gas-phase fragmentation of WClBr3⁺ to Cl⁺ and neutral WBr3 | ωB97M-V//ωB97X-D3(BJ) (remark: not checked against measurements) | fragmentation energy at 0 K 8.77 eV
the gas-phase dissociation As(O)H⁻ → AsO⁻ + H | ωB97M-V//ωB97X-D3(BJ) (remark: not checked against measurements) | fragmentation energy at 0 K 2.51 eV
the gas-phase dissociation TiCpF3⁻ → TiF3 + Cp⁻ | ωB97M-V//ωB97X-D3(BJ) (remark: not checked against measurements) | fragmentation energy at 0 K 2.58 eV
gas-phase dissociation Si(vinyl)F⁺ → Si(vinyl) + F⁺ | ωB97M-V//ωB97X-D3(BJ) (remark: not checked against measurements) | fragmentation energy at 0 K 15.02 eV
gas-phase fragmentation of SiHF2Br⁺ to H⁺ and neutral SiF2Br | ωB97M-V//ωB97X-D3(BJ) (remark: not checked against measurements) | fragmentation energy at 0 K 6.44 eV
SeOBr2⁻ + O dissociation channel of isolated SeO2Br2⁻ | ωB97M-V//ωB97X-D3(BJ) (remark: not checked against measurements) | fragmentation energy at 0 K 3.00 eV
the gas-phase dissociation FeCl(CO)4⁺ → FeCl(CO)3⁺ + CO | ωB97M-V//ωB97X-D3(BJ) (remark: not checked against measurements; far from the other functionals; a ground state's spin is unsure) | fragmentation energy at 0 K 0.34 eV
gas-phase dissociation RhCp(C4H6)⁺ → RhCp⁺ + 1,3-C4H6, ligand: butadiene | ωB97M-V//ωB97X-D3(BJ) (remark: not checked against measurements) | fragmentation energy at 0 K 2.84 eV